DFT results

Within HSE06+D3, rhombohedral CaGe2As2 [R-3m, #166] is found to have a computed electronic band gap of 0.00 eV.